Simulation summary

| crystal | space group | theory | result |
|---|---|---|---|
| monoclinic YPtF$_{7}$ | P2$_{1}$/c | DFT (r2SCAN) | elastic constant C$_{46}$ -20.6 GPa |
| hexagonal CsK$_{4}$AuBi$_{2}$ | P6$_{3}$/mmc | r²SCAN+rVV10 | mean Bader atomic volume of cesium 41.8 Å³; mean Bader atomic volume of potassium 27.3 Å³; mean Bader atomic volume of gold 40.2 Å³; mean Bader atomic volume of bismuth 69.6 Å³ |
| monoclinic K$_{2}$Na$_{4}$Ge$_{2}$O$_{7}$ | P2$_{1}$ | hybrid DFT (HSE06) | calculated direct band gap 4.92 eV; calculated band gap with SOC 4.87 eV |
| orthorhombic Mg$_{2}$SnGeN$_{4}$ | Pmn2$_{1}$ | DFT (r2SCAN) | electron effective mass m$_{e}$* along the a direction 0.18 m0; electron effective mass along [001] 0.22 m0; conduction-band effective mass along b 0.24 m0 |
| cubic MoNi$_{4}$Pd | F$\bar{4}$3m | DFT (r2SCAN) | Ni–Ni nearest-neighbor distance 2.32 Å; shortest Mo–Ni bond length 2.73 Å; shortest Ni–Pd bond length 2.73 Å |
| orthorhombic Ca$_{5}$As$_{2}$OS | Cmc2$_{1}$ | DFT (r2SCAN) | band gap pressure coefficient -2.7 meV/GPa; calculated derivative of the band gap with respect to ln V 0.11 eV; calculated dE_g^dir/d ln V 0.11 eV; modulus of hydrostatic compression 41.2 GPa |
| PtSi4P4 | P1 | DFT (r2SCAN) | formation enthalpy -0.29 eV/atom |
| Sc5GaS4 | I4/m | DFT (r2SCAN) | S 3p PDOS per atom integrated over occupied states 4.8; band center ε_3p − E$_{F}$ of occupied S states -5.33 eV |
| monoclinic Pb$_{6}$LaO$_{7}$Cl | C2/m | r²SCAN+rVV10 shifted to the HSE06 gap | long-wavelength limit of the optical refractive index n$_{∞}$ 2.29; high-frequency dielectric constant 5.26; refractive index at 589 nm 2.42; Δn (long-wavelength limit) 0.056; 589 nm birefringence 0.073; V$_{d}$ 13 |
| TlCd2InF8 | P2/m | DFT (r2SCAN) | V/N 16.1 Å^3/atom |
| hexagonal Li$_{6}$AsP | P$\bar{6}$m2 | DFT (r2SCAN) | shortest Li–As bond length 2.48 Å; shortest Li–P bond length 2.48 Å; Li–Li nearest-neighbor distance 2.49 Å |
| orthorhombic Sr2NdCu2GaO7 | No. 46 | DFT (r2SCAN) | total mag. moment w/o 4f contribution 0.00 μB per formula unit |